GeSi5C2 in Amm2, at 3 GPa by hybrid DFT (HSE06) -> V/N 15 Å³ per atom
Zr2WMo3 in R-3m by r²SCAN+rVV10+SOC -> V/N 18 Å³ per atom